* CuAu9In2 (space group P4/mmm): DFT-r2SCAN orbital-resolved DOS at E_F for Cu 3d (eV⁻¹ per Cu atom) 0.089, orbital-resolved DOS at E_F for Au 5d (eV⁻¹ per Au atom) 0.095, orbital-resolved DOS at E_F for In 5s (eV⁻¹ per In atom) 0.12, orbital-resolved DOS at E_F for In 5p (eV⁻¹ per In atom) 0.44
* Sc4ZnGa (space group C2/m): DFT-r2SCAN orbital-resolved DOS at E_F for Sc 3d (eV⁻¹ per Sc atom) 0.61, orbital-resolved DOS at E_F for Zn 3d (eV⁻¹ per Zn atom) 0.012, orbital-resolved DOS at E_F for Ga 4s (eV⁻¹ per Ga atom) 0.008, orbital-resolved DOS at E_F for Ga 4p (eV⁻¹ per Ga atom) 0.19
* TaAuZn2 (space group P4/mmm): DFT-r2SCAN orbital-resolved DOS at E_F for Ta 5d (eV⁻¹ per Ta atom) 0.55, orbital-resolved DOS at E_F for Au 5d (eV⁻¹ per Au atom) 0.059, orbital-resolved DOS at E_F for Zn 3d (eV⁻¹ per Zn atom) 0.010
* Ba2ZnAl2 (space group Immm): DFT-r2SCAN orbital-resolved DOS at E_F for Ba 5d (eV⁻¹ per Ba atom) 0.64, orbital-resolved DOS at E_F for Zn 3d (eV⁻¹ per Zn atom) 0.011, orbital-resolved DOS at E_F for Al 3p (eV⁻¹ per Al atom) 0.57
* AgTe2Se (space group R3m): r²SCAN+rVV10 orbital-resolved DOS at E_F for Ag 4d (eV⁻¹ per Ag atom) 0.053, orbital-resolved DOS at E_F for Te 5s (eV⁻¹ per Te atom) 0.029, orbital-resolved DOS at E_F for Te 5p (eV⁻¹ per Te atom) 0.83, orbital-resolved DOS at E_F for Se 4p (eV⁻¹ per Se atom) 0.57
* Mg4RhIrIn2 (space group P-6m2): DFT-r2SCAN orbital-resolved DOS at E_F for Rh 4d (eV⁻¹ per Rh atom) 0.55, orbital-resolved DOS at E_F for Ir 5d (eV⁻¹ per Ir atom) 0.58, orbital-resolved DOS at E_F for In 5s (eV⁻¹ per In atom) 0.077, orbital-resolved DOS at E_F for In 5p (eV⁻¹ per In atom) 0.80
* ZrVNi (space group Imma): DFT-r2SCAN orbital-resolved DOS at E_F for Zr 4d (eV⁻¹ per Zr atom) 1.10, orbital-resolved DOS at E_F for V 3d (eV⁻¹ per V atom) 1.46, orbital-resolved DOS at E_F for Ni 3d (eV⁻¹ per Ni atom) 0.72
* TiTa2C3 (space group Immm): DFT-r2SCAN orbital-resolved DOS at E_F for Ti 3d (eV⁻¹ per Ti atom) 0.53, orbital-resolved DOS at E_F for Ta 5d (eV⁻¹ per Ta atom) 0.36, orbital-resolved DOS at E_F for C 2p (eV⁻¹ per C atom) 0.14